According to DFT-r2SCAN, Cr3 Ge1 Ta2 (P6₃/mmc) has a germanium 4p occupation number per atom of 3.0 and a barycentre of the filled part of the Ge 4p band referenced to the Fermi energy of -4.27 eV.
At the r2SCAN+rVV10 level, Ag5 Pd1 Te6 (C2/m) shows an avg. Bader vol. (Ag) of 19.7 Å3, an avg. Bader vol. (Pd) of 17.9 Å3 and an avg. Bader vol. (Te) of 28.7 Å3.
At the DFT-r2SCAN level, Bi1 O12 Y6 (R3̄) shows a formation energy per atom of -3.25 eV per atom.
At the DFT-r2SCAN level, Ir1 Ti4 W1 (P3̄m1) shows a ρ × λ (worst axis) of 12.0 ×10⁻¹⁶ Ω m².